Within r2SCAN+rVV10, K (110) [Im-3m]/GeAsSe (001) [Pnna], lattice match 2 (remark: this method failed a lab check: work of separation) is found to have a work of interfacial separation of 1.21 J/m².
Within r2SCAN+rVV10 with HSE06 band edges, a MgWO4 (010) [P2/c]/Ba2ZnAs2 (010) [Ibam] heterostructure, lattice match 2 is found to have a valence band offset (MgWO4 relative to Ba2ZnAs2) of -4.19 eV and a conduction band offset (MgWO4 relative to Ba2ZnAs2) of -0.494 eV.